Simulation summary

When ReBr2Cl2 [Fdd2] is calculated with r2SCAN+rVV10, the energy of formation is -0.60 eV/atom.
When NaBe2F5 [Cm] is calculated with r2SCAN+rVV10, the energy of formation is -3.35 eV/atom.
When GdWB4 [P6/mmm] is calculated with r2SCAN, the energy of formation is -0.45 eV/atom.
We ran PBE on CuVCl4 [I-4] and found that its energy of formation is -0.97 eV/atom.
When CsMgFeF6 [Imma] is calculated with r2SCAN+U, the energy of formation is -3.20 eV/atom.
We ran r2SCAN on NaGaTi2O6 [Amm2] (no spin) and found that its energy of formation is -2.79 eV/atom.
When KAgF2 [Fd-3m] is calculated with r2SCAN+rVV10, the energy of formation is -2.03 eV/atom.
We ran r2SCAN+rVV10 on BaSrI4 [Pm] and found that its energy of formation is -2.01 eV/atom.
When MgS [Pm-3n] is calculated with PBE, the energy of formation is -1.36 eV/atom. Measurements on MgS (Fm-3m) find a formation enthalpy of -347 kJ/mol (298 K).
When TeO2 [P2_1/c] is calculated with r2SCAN+rVV10, the energy of formation is -1.10 eV/atom. Experimentally, TeO2 (P41212) has a formation enthalpy of -321 kJ/mol (298 K).
When P2Cl7 [R3] is calculated with r2SCAN+D4, the energy of formation is -0.81 eV/atom.
We ran r2SCAN on MnFeNi2 [Fm-3m] and found that its energy of formation is -0.10 eV/atom.
When YMgGa [Pnma] is calculated with PBE, the energy of formation is -0.48 eV/atom.
We ran PBEsol on CsNb2O4 [Pmm2] and found that its energy of formation is -2.46 eV/atom.
When HfIrAl [P-62m] is calculated with r2SCAN, the energy of formation is -1.00 eV/atom.
When CsAu [P2_13] is calculated with r2SCAN, the energy of formation is -0.29 eV/atom.
We ran r2SCAN on Eu2Ta5O9 [P4/mmm] and found that its energy of formation is -2.78 eV/atom.
We ran r2SCAN+U on SrLaFeO4 [P4/nmm] and found that its energy of formation is -2.93 eV/atom.
We ran PBE on FeHfTe [F-43m] and found that its energy of formation is -0.44 eV/atom.
We ran r2SCAN+rVV10 on CsAgCd2I6 [P21] and found that its energy of formation is -0.79 eV/atom.
When Gd(OH)3 [Cmcm] is calculated with r2SCAN+rVV10, the energy of formation is -2.02 eV/atom.
We ran r2SCAN on BaZnAs [I-4m2] and found that its energy of formation is -0.82 eV/atom.
We ran r2SCAN on CrFeRhGe [F-43m] and found that its energy of formation is -0.14 eV/atom.
We ran r2SCAN+U on V2OF3 [Amm2] and found that its energy of formation is -2.90 eV/atom.